Simulation summary

1. orthorhombic CoNiCu [Imm2]: EAM (force field) (remark: without LO-TO splitting) highest optical phonon frequency at Γ 266 cm^-1
2. cubic Nb3Cu [Pm-3n]: GGA-PBEsol D(E) averaged from about 0.2 eV below to about 0.2 eV above E_F 1.338 states/eV per atom, Voigt–Reuss–Hill shear modulus 73.98 GPa, Hill-averaged Young's modulus 195.7 GPa, c11 332.6 GPa, c12 109.9 GPa, c44 55.93 GPa
3. Cd3Hg2S5 [R3m], -2% uniaxial strain along [0001]: Stillinger-Weber (force field) E_strain 3.070 meV/atom, σ (uniaxial, tension positive) -1.957 GPa
4. tetragonal LaTaN2S [P4mm]: PET-OMat-S (machine-learned potential) c44 25.41 GPa, Poisson's ratio (Voigt–Reuss–Hill average) 0.309, aggregate compressional wave velocity V_P 4.862 km s⁻¹, polycrystalline shear wave velocity 2.556 km s⁻¹, θ_D from the mean sound velocity 323.9 K